First-principles data

## Ir (Fm-3m), kink in the A step (close-packed, with a square microfacet) on the (111) surface, unreconstructed, from the vicinal (15 13 23) surface with kinks 12.2 Å apart and terraces 8.9 Å wide, for the Ir atom with 6 neighbours within 3.25 Å
DFT-PBEsol results
outward relaxation perpendicular to the vicinal surface relative to the bulk-terminated position: -0.17 angstrom
mean bond strain with respect to the bulk crystal: -3.4 %
centre of the occupied d band (ε_d − E_F): -2.78 eV

## amorphous InGaZnO4, O atom (neighbours Zn at 1.94 Å (which has 3 O), Ga at 1.97 Å (5 O), Zn at 2.10 Å (5 O), In at 2.20 Å (6 O); 3.04 Å from the defect) at an O vacancy with one H 3.5 Å away (charge 0; as H on metal; the missing O was bonded to 1 In, 1 Ga and 2 Zn; the metals nearest to the vacant site are Zn at 1.6 Å, Ga at 2.1 Å, Zn at 2.2 Å, Zn at 2.2 Å and Zn at 3.6 Å)
LAK on r²SCAN geometries results
remark: not checked against measurements; a learned potential made the glass; this form is never the stable one in HSE06
¹⁷O isotropic hyperfine coupling constant: -15.5 MHz
smallest-magnitude principal value of the ¹⁷O hyperfine tensor: -8.7 MHz
oxygen-17 principal hyperfine parameter A of intermediate magnitude: -8.9 MHz
¹⁷O hyperfine coupling A_zz (largest-magnitude principal value): -28.9 MHz

## amorphous InZnO_x (In/Zn = 5/1), In atom (bonded to 4 O and 1 H; to 5 O without the defect; 2.10 Å from the defect) at an O vacancy holding one H (charge +1; as H on metal; the missing O was bonded to 4 In; nearest metals In at 2.1 Å, In at 2.2 Å, In at 2.2 Å, In at 2.4 Å and In at 3.8 Å)
LAK on r²SCAN geometries results
remark: such values missed their lab check, which had only other elements; a learned potential made the glass; includes a lasting rearrangement of the glass
nuclear quadrupole interaction constant C_Q(¹¹⁵In): 204 MHz

## diamond cubic Si (Fd-3m), Bi on Si's site next to a vacancy of Si, charge -1, spin 1, about C3v symmetry, nucleus: Si with 4 Si at 2.36 to 2.37 Å, 3.92 Å from the atom with the most spin, mean of 6 alike
DD-PBE0 on HSE06 geometries results
spin-up minus spin-down electron count in the atom's Voronoi cell: 0.029 electrons

## dissociation step *(CH3)2NNH2 → *N(CH3)2 + *NH2 on F/Ru(0001) with 11.8 F atoms per nm² already on the surface, slab area 1.02 × 10⁻¹⁴ cm² per cell
harmonic transition-state theory on r²SCAN+rVV10//rev-vdW-DF2 results
remark: the same calculation in rev-vdW-DF2 missed its lab check on clean surfaces' barriers; the barrier may be too high, as the path starts above the reactants' lowest state; any barrier to entering the layer is left out; may be too fast, as any rise to the separated fragments isn't counted
decadic logarithm of the reactive sticking coefficient at 300 °C in the absence of blocking by the layer: 0.0

## hydroxylated monoclinic ZrO2 (-111) facet with 4.5 μ-OH groups per nm², surface O atom (bonded to H and Zr, and to Hf of the adsorbate; 0.9 Å above the adsorbate-free surface's top heavy atom) beside intact adsorbed HfBr4, adsorption density 0.75 nm⁻²
r²SCAN on r²SCAN+rVV10 geometries results
remark: a bond of the surface opens
O Bader charge (ground state): -1.31 e
net Bader charge of the core-ionized oxygen atom, core-hole charge included: -0.85 e

## hydroxylated monoclinic HfO2 (-111) with terminal and bridging OH densities of 2.3 and 2.3 nm⁻² respectively, reaction O-H* + O-SiH2(NEt2)* → (O)2SiH2* + HNEt2 (later ligand exchange; following O-H* + SiH2(NEt2)2 → O-SiH2(NEt2)* + HNEt2; the grafted Si is bonded to one O of the surface), simulation box cross-sectional area: 1.31 nm2
transition-state theory on HSE06-D3(BJ)//r²SCAN+rVV10 results
remark: r2SCAN+rVV10 missed its lab check on barriers; other bonds change too; the products lie above the transition state
log₁₀ k at 100 °C (barrier crossing, k in s⁻¹): 4.1
log₁₀ k at 200 °C (barrier crossing, k in s⁻¹): 6.0
log₁₀ k at 300 °C (barrier crossing, k in s⁻¹): 7.2
log₁₀ k at 400 °C (barrier crossing, k in s⁻¹): 8.1

## 4H-SiC (P6_3mc, No. 186), substitutional chlorine impurity at the carbon site complexed with a substitutional nitrogen impurity at the carbon site, 4H polytype, charge -1, spin 1/2, on the hexagonal site of C and the hexagonal site of C, about C1 symmetry, nucleus: Si with 4 C at 1.88 to 1.90 Å, 2.68 Å from the atom with the most spin
DFT-HSE06 results
spin-up minus spin-down electron count in the atom's Voronoi cell: 0.062 electrons
s contribution to the site's PAW-sphere spin magnetisation: 0.002 electrons
p-projected spin magnetization within the atom's PAW sphere: 0.003 electrons
N_d↑ − N_d↓ in the atom's PAW sphere: 0.015 electrons

## α-cristobalite SiO2(101) with a single-silanol density of 4.9 nm⁻², band of the O-H stretch of OH bonded to Si (one mode per cell) at the reacting site before the step O-SiMe3* + WF6 → O-WF5* + SiMe3F (earlier: SiMe3(NMe2) binds at O-H and loses NMe2 as HNMe2), computational cell 1.6 nm² in area
rev-vdW-DF2 results
remark: not checked against measurements
IR intensity per cell with the field normal to the surface: 28 km/mol

## bare amorphous Al2O3, etch step CH2F2(g) → CH2F (on 1 Al and 1 O) + F (on 1 Al) (CH2F2 breaking its C-F bond), 1.11 nm² cell
r²SCAN+rVV10 results
remark: one patch of a glass that a learned potential made
scissile F–C bond length in the transition structure: 2.16 angstrom
TS imag. freq. (lower limit): 318 cm^-1

## oxidation of the Si–H bond in the SiGe cluster model SiH(GeH3)(OH)–H by HO2⁻ in water, 1 M etchant, +3 explicit H2O, multi-step oxidation
ωB97M-V/C-PCM//B3LYP-D4 results
remark: this method missed its lab check
free energy of the pre-reaction complex with respect to the isolated reactants at 25 °C: -17.1 kJ mol⁻¹
relative Gibbs energy of TS1 (Si-O formation, 25 °C, separated reactants taken as zero): 14.6 kJ mol⁻¹
relative Gibbs energy of the intermediate adduct (25 °C, separated reactants taken as zero): -15.2 kJ mol⁻¹
Gibbs free energy of the product complex relative to the separated reactants at 25 °C: -450.1 kJ mol⁻¹

## beta-Ga2O3, substitutional iron impurity at the gallium site complexed with hydrogen in an interstitial position, 6-fold O-coordinated Ga site, mean distance 2.00 Å, total magnetic moment 4 μB for q = +2 and 5 μB for q = +1
HISS results
remark: the pair isn't bound at some charges; such values missed their lab check
energy released on relaxing charge state +2 from the equilibrium geometry of charge state +1 to its own: 1.03 eV
dimensionless Huang–Rhys coupling constant S for the defect relaxing in charge state +2 from its charge +1 geometry: 20
ħω_eff, charge state q = +2, along the +2/+1 configuration coordinate: 44 meV
energy released on relaxing charge state +1 from the equilibrium geometry of charge state +2 to its own: 1.35 eV
dimensionless Huang–Rhys coupling constant S for the defect relaxing in charge state +1 from its charge +2 geometry: 27
ħω_eff, charge state q = +1, along the +2/+1 configuration coordinate: 45 meV

## wurtzite GaN, substitutional iron impurity at the gallium site complexed with a substitutional indium impurity at the gallium site, charge +1, spin 2, about Cs symmetry, nucleus: Ga with 4 N at 1.93 to 1.96 Å, 3.24 Å from the atom with the most spin, mean of 2 alike
DFT-HSE06 results
remark: the isotropic part lacks core polarization
A_iso(⁶⁹Ga): 12.6 MHz
axial hyperfine coupling constant b of ⁶⁹Ga (with A∥ = a + 2b): 1.79 MHz

## Nb(NH2)Cl4 + NH3 → Nb(NH2)2Cl3 + HCl (gas-phase protonolysis)
PBE0-D3(BJ)//ωB97X-D3(BJ) results
remark: the same calculation in ωB97M-V missed its lab check on transition metals' reaction enthalpies
molar reaction enthalpy Δ_rH at T = 298 K: 47.9 kJ mol⁻¹

## Ni(CH2CHCH2)2* on Ni/Si-terminated NiSi(111) with Si* preadsorbed at 2.6 nm⁻², slab area 1.16 × 10⁻¹⁴ cm² per cell
optB88-vdW//rev-vdW-DF2 results
remark: the same calculation in rev-vdW-DF2 missed its lab check on clean surfaces
adsorption energy (negative values indicate binding): -1.82 eV
shift in adsorption energy vs. the clean surface (positive if weaker): 1.43 eV